Computed values

MnBaSbF (P4/nmm) by DFT-PBE => formation energy from the elements -1.74 eV per atom
Cr2AlKO8 (P-3m1) by DFT-r2SCAN => formation energy from the elements -2.22 eV per atom
Mo4K3O13 (I4/mmm) by DFT-r2SCAN => density ρ 4.56 g/cm³, E_hull (compound itself excluded from the hull) 68 meV per atom, energy of cohesion 5.26 eV per atom, electronic density of states at the Fermi level N(EF) 0.06 per eV per atom
PaSe2Cl (P21/m) by DFT-r2SCAN => V/N 28.5 Å3/atom
Pd2MnF6 (Pbca) by r2SCAN+U => V/N 12.4 Å3/atom
Ba3Mo2O18P4 (P-1) by r2SCAN+U => V/N 14.6 Å3/atom
Fe2Cu2TeSeS2 (C2) by DFT-PBEsol => total magnetic moment per atom 0.00 μ_B/atom
Cs2KAlP2 (Ibam) by DFT-r2SCAN => formation energy from the elements -0.65 eV per atom
lithium hexafluoroniobate (C2/m) by DFT-r2SCAN => formation energy from the elements -3.38 eV per atom
InGd3C (Pm-3m) by DFT-r2SCAN => density ρ 8.05 g/cm³, E_hull (compound itself excluded from the hull) -108 meV per atom, energy of cohesion 4.97 eV per atom, electronic density of states at the Fermi level N(EF) 0.06 per eV per atom
Cs4BSe2I3 (P4/mmm) by DFT-r2SCAN => total magnetic moment per atom 0.00 μ_B/atom
BeSiO3 (Ama2) by DFT-HSE06 => calculated direct gap Eg^dir 6.99 eV, density ρ 2.33 g/cm³, E_hull (compound itself excluded from the hull) 107 meV per atom
CoAgCsF5 (C2/c) by DFT-r2SCAN => V/N 16.7 Å3/atom
BePt2K (R-3m) by r2SCAN+rVV10 => density ρ 7.85 g/cm³, E_hull (compound itself excluded from the hull) 302 meV per atom, energy of cohesion 4.41 eV per atom, electronic density of states at the Fermi level N(EF) 0.61 per eV per atom
NiHPO4·3H2O (P1) by r2SCAN+U+rVV10 => total magnetic moment per atom 0.00 μ_B/atom
ScBe2F7 (Pa-3) by an optimally tuned hybrid (PBE-based) => offset of the lowest direct gap above the band gap, calculated with the optimally tuned hybrid 0.04 eV, SR exact-exchange weight from optimal tuning 48.2 %, mean-square spread of the Wannier orbital chosen for optimal tuning 0.56 Å²